DFT results

Compound, Method, Energy per unit interface area [J/m2]
CuTe contact to Si (001), r²SCAN, 0.18
PdSb on α-Ga2O3(0001), r²SCAN, 1.59
IrTe2 contact to Ga2AsSb (110), r²SCAN, 0.17
MoSi2 contact to 6H-SiC (000-1), r²SCAN, 2.50
YZn on AlN(10-10), r²SCAN, 1.37
Pd contact to 4H-SiC (000-1), r²SCAN, -0.43
RuSb contact to 3C-SiC (001), r²SCAN, 1.53
Nb3Sn contact to ZnTe (001), r²SCAN, 0.82
Ni2In3 contact to ZnO (0001), r²SCAN, 0.02
ErZn12 contact to CdTe (110), r²SCAN, 0.59
Cu3Se2 contact to InGaP2 (001), r²SCAN, 0.25
Ti2N contact to Si (001), r²SCAN, 1.45
"Cr3Si contact to Si (111), with interfacial Ir", r²SCAN, 1.03
ScPt3 contact to 3C-SiC (001), r²SCAN, 1.20
"MoSi2 contact to Si (001), with interfacial Li", r²SCAN, 1.54
Hf3Rh5 contact to GaSb (110), r²SCAN, 0.68
PdCoO2 contact to β-Ga2O3 (010), r²SCAN, 0.71
"Rh2Si on Si(001), with segregated P", r²SCAN, 0.34
Pt on CdTe(110), r²SCAN, 0.49
Sc contact to ZnSe (001), r²SCAN, -2.45
"BaSi contact to Si (001), with interfacial Cl", r²SCAN, -0.39
Ag contact to AlAs (110), r²SCAN, 1.00
ScIr2 contact to c-BN (001), r²SCAN, 2.69
PdCu3 contact to GaN (000-1), r²SCAN, 1.30
TiN contact to Si (111), r²SCAN, 2.05
ScNiGa2 contact to AlN (0001), r²SCAN, 0.96
WGe2 contact to GaP (001), r²SCAN, 1.39
TiRu on Si(001), r²SCAN, 0.98
HfRu contact to AlGaN2 (000-1), r²SCAN, -0.12
NbPd3 contact to 4H-SiC (000-1), r²SCAN, 1.32
RhPb on AlN(000-1), r²SCAN, 2.01
ScB2 on ZnO(000-1), r²SCAN, -3.89